Computed values

r²SCAN gives Bi$_{4}$CoLa$_{2}$ (space group P-4m2) a shear modulus of 32 GPa and a Young's modulus of 81 GPa.
r2SCAN+U predicts that CrHoO$_{4}$ (space group I4$_{1}$/amd) has a shear modulus of 54 GPa and a Young's modulus of 143 GPa.
r2SCAN+rVV10 predicts that Cd$_{4}$Mg$_{2}$Ge$_{3}$ (space group Immm) has a shear modulus of 28 GPa and a Young's modulus of 73 GPa.
r2SCAN+U gives Cu$_{3}$SrO$_{4}$ (space group Pmmm) a shear modulus of 44 GPa and a Young's modulus of 119 GPa.
r²SCAN gives ZnPdMn (space group P4/mmm) a shear modulus of 55 GPa and a Young's modulus of 143 GPa.
r2SCAN+rVV10 gives AgZn2InSe3S (space group P1) a shear modulus of 21 GPa and a Young's modulus of 57 GPa.
r²SCAN predicts that Fe$_{3}$CoN$_{4}$ (space group P-43m) has a shear modulus of 55 GPa and a Young's modulus of 148 GPa.
r²SCAN predicts that Be$_{8}$Co$_{2}$MgSi (space group P-4m2) has a shear modulus of 159 GPa and a Young's modulus of 353 GPa.
r²SCAN gives CrNb$_{4}$C$_{4}$ (space group I4/m) a shear modulus of 148 GPa and a Young's modulus of 359 GPa.
r²SCAN predicts that Pd$_{8}$Mn (space group C2/m) has a shear modulus of 62 GPa and a Young's modulus of 167 GPa.
r²SCAN predicts that InNiLa$_{3}$S$_{7}$ (space group P6$_{3}$) has a shear modulus of 25 GPa and a Young's modulus of 65 GPa.
r²SCAN gives SrCoF6 (space group R-3) a shear modulus of 32 GPa and a Young's modulus of 79 GPa.
r2SCAN+U+rVV10 predicts that CuVO3 (space group R3c) has a shear modulus of 41.8 GPa and a Young's modulus of 115 GPa.
r2SCAN+U predicts that LiCu2FeAl2O6 (space group R-3m) has a shear modulus of 72 GPa and a Young's modulus of 188 GPa.
r²SCAN predicts that Ir4O (space group Pm-3m) has a shear modulus of 39 GPa and a Young's modulus of 113 GPa.
r²SCAN predicts that Mn2Pt (space group Immm) has a shear modulus of 75 GPa and a Young's modulus of 192 GPa.
r²SCAN predicts that BeTa2O6 (space group P321) has a shear modulus of 110 GPa and a Young's modulus of 271 GPa.
r²SCAN gives Pt$_{8}$ReO$_{32}$PS$_{6}$ (space group P2) a shear modulus of 14 GPa and a Young's modulus of 36 GPa.
r²SCAN predicts that Pt$_{2}$MnB (space group Cmcm) has a shear modulus of 56 GPa and a Young's modulus of 153 GPa.
PBEsol predicts that Zr4V5Mo3 (space group P-6m2) has a shear modulus of 32 GPa and a Young's modulus of 90 GPa.
PBEsol gives WTa$_{2}$C$_{2}$ (space group I4/mmm) a shear modulus of 175.5 GPa and a Young's modulus of 444 GPa.
PBEsol gives ilmenite NbNaO$_{3}$ a shear modulus of 40 GPa and a Young's modulus of 103 GPa.
r²SCAN predicts that PrH$_{3}$ (space group Pnnm) has a shear modulus of 44 GPa and a Young's modulus of 110 GPa.
r²SCAN predicts that AlMn$_{3}$Hf$_{2}$ (space group R-3m) has a shear modulus of 89 GPa and a Young's modulus of 204 GPa.
r2SCAN+U gives calcite-type FeBO$_{3}$ a shear modulus of 104 GPa and a Young's modulus of 264 GPa. Experiment gives it a shear modulus of 115.1 GPa (trigonal, 298 K, Hill average of single-crystal stiffnesses, Brillouin scattering).
r²SCAN predicts that NiCo$_{5}$ (space group P-3m1) has a shear modulus of 74 GPa and a Young's modulus of 199 GPa.
r²SCAN gives Mn$_{3}$Dy$_{2}$Si$_{5}$ (space group P4/mnc) a shear modulus of 92 GPa and a Young's modulus of 214 GPa.
r²SCAN predicts that BC$_{2}$N (space group R3m) has a shear modulus of 462 GPa and a Young's modulus of 1006 GPa. In the lab, BC2N (cubic (c-BC2N)) shows a shear modulus of 238 GPa (polycrystal, nanostructure, nanocrystalline, Brillouin scattering).
r²SCAN predicts that TaCoNaS$_{3}$ (space group P3m1) has a shear modulus of 47 GPa and a Young's modulus of 118 GPa.
r²SCAN gives V$_{3}$O$_{4}$ (space group P2/c) a shear modulus of 84 GPa and a Young's modulus of 209 GPa.
r²SCAN gives MnHfGe (space group P-62m) a shear modulus of 83 GPa and a Young's modulus of 203 GPa.
r²SCAN gives Sn$_{4}$Ni$_{4}$Ta$_{3}$ (space group I-42m) a shear modulus of 61 GPa and a Young's modulus of 160 GPa.